BaCaTiSnO6 (I-4, #82) was studied in PBE, where its conduction-band effective mass equals 0.66 m_0.